Ti3Si4C7 [R3m] by DD-r2SCANH => calculated smallest direct gap 1.908 eV
Cs2Rb2BeAsP [R3m] by HSE06 hybrid DFT => calculated smallest direct gap 1.656 eV